{"formula": "In4TeSeS2", "sg": "Cm", "xc": "HSE06+D3(BJ)", "bulk modulus [GPa]": 31}
{"formula": "half-Heusler ZrCoAs", "case": "under biaxial strain of -2.4% in the (001) plane", "xc": "r²SCAN", "softest optical mode frequency at q = 0 (negative if unstable) [cm-1]": 207.6, "κ_l,avg (300 K) [W m⁻¹ K⁻¹]": 24.32, "lattice contribution to the thermal conductivity normal to the c axis at 300 K [W m⁻¹ K⁻¹]": 25.08, "κ_ph ∥ c at 300 K [W m⁻¹ K⁻¹]": 22.80, "Tr(κ_L)/3 at 300 K with zero isotopic mass variance [W m⁻¹ K⁻¹]": 25.14}
{"formula": "Ba3Hf2SnO9", "sg": "P-3m1", "xc": "r²SCAN", "remark": "without LO-TO splitting", "highest phonon wavenumber at q = 0 (without LO–TO splitting) [cm-1]": 795}
{"formula": "wurtzite CdS", "case": "under 1.5 GPa pressure", "xc": "HSE", "calculated E_g [eV]": 2.04, "experiment": "CdS (P63mc) at ambient pressure: band gap 2.4 eV (bulk)"}
{"formula": "ZnCuP", "sg": "P-62m", "xc": "HSE", "volume [Å3/atom]": 14.2}
{"formula": "CaZnIn5", "sg": "P4/mmm", "xc": "PET-MAD-S 1.6 (machine-learned potential)", "volume [Å3/atom]": 24.6}
{"formula": "Co3Ni5", "sg": "P2/m", "xc": "r²SCAN", "a-axis length [Å]": 4.906, "length of lattice vector b [Å]": 3.522, "c-axis length [Å]": 5.411, "D_calc [g/cm^3]": 9.212, "average nearest-neighbour interatomic distance [Å]": 2.440, "conventional unit-cell parameter β [deg]": 114.9}
{"formula": "Na2LiBi", "sg": "P63/mmc", "xc": "WC", "remark": "doubtful: it includes the strain energy of another functional's geometry", "formation energy [eV atom⁻¹]": -0.46}
{"formula": "Ge4Si3C", "sg": "Pm", "case": "under biaxial strain of -3.6% in the (100) plane", "xc": "LDA", "average DOS within approximately ±0.2 eV of the Fermi level [states/eV per atom]": 0.162}
{"formula": "Rb2PdF2Cl2", "sg": "Pmm2", "xc": "GGA-PBEsol", "formation energy [eV atom⁻¹]": -1.79}
{"formula": "FeCu2In4", "sg": "I4/mmm", "xc": "GGA-PBEsol", "remark": "not the ground state; without LO-TO splitting", "highest phonon wavenumber at q = 0 (without LO–TO splitting) [cm-1]": 222}
{"formula": "MoPt", "sg": "Pmma", "xc": "revTPSS", "calculated E_g [eV]": 0.00}
{"formula": "MgSiO3", "sg": "C2/m", "case": "+2.4% biaxial strain in the (001) plane", "xc": "HSE", "calculated E_g (direct) [eV]": 6.434, "experiment": "unstrained MgSiO3 (enstatite, Pbca): band gap 8.8 eV (300 K, normal-incidence specular reflectance)"}
{"formula": "PtPd2Al", "sg": "P4/mmm", "case": "constrained to the PtPd2In lattice", "xc": "r²SCAN", "remark": "without LO-TO splitting", "highest phonon wavenumber at q = 0 (without LO–TO splitting) [cm-1]": 176}
{"formula": "In3Ga2Al2Sb7", "sg": "I-4m2", "xc": "PET-OMAD-S (machine-learned potential)", "formation energy [eV atom⁻¹]": -0.09}
{"formula": "NbTiSi", "sg": "P-62m", "xc": "HISS", "calculated E_g [eV]": 0.00}
{"formula": "WTa", "sg": "Fd-3m", "xc": "MS-B86bl", "average DOS within approximately ±0.2 eV of the Fermi level [states/eV per atom]": 0.696}
{"formula": "Sr3Ti2SnO9", "sg": "P-3m1", "case": "-1.2% uniaxial strain along [11-20]", "xc": "DD-RSH-CAM", "calculated E_g (direct) [eV]": 5.676}
{"formula": "VHfWC3", "sg": "P-3m1", "xc": "GGA-PBEsol", "formation energy [eV atom⁻¹]": -0.46}
{"formula": "Sc2NbVO7", "sg": "Cm", "xc": "HSE", "electron band mass [m0]": 1.26}
{"formula": "Li2AgPSeS3", "sg": "Cm", "xc": "r²SCAN", "average S nearest-neighbor distance [Å]": 2.055, "average Se nearest-neighbor distance [Å]": 2.219}
{"formula": "B2 PdAl", "xc": "r2SCAN+rVV10", "average DOS within approximately ±0.2 eV of the Fermi level [states/eV per atom]": 0.297, "average band velocity magnitude at E_F [10⁵ m/s]": 10.48, "polarization-averaged intraband plasma energy [eV]": 8.313, "orientation-averaged ρλ product [10⁻¹⁶ Ω m²]": 8.032}
{"formula": "In3Al2PSb4", "sg": "R3m", "xc": "HSE", "calculated E_g [eV]": 0.31}
{"formula": "RbYS2", "sg": "P63/mmc", "case": "(10-10)-plane biaxial strain: +2.25%, cell clamped out of plane", "xc": "r2SCAN-L", "strain-induced change in total energy [meV per atom]": 8.218, "mean in-plane stress (negative in compression) [GPa]": 2.270}